Computed values

r2SCAN gives the Eu-Pt-Ga compound EuPtGa in Pnma, no. 62 a quadrupole coupling size (Ga) of 16.0 MHz and a highest NQR line (Ga) of 8.62 MHz.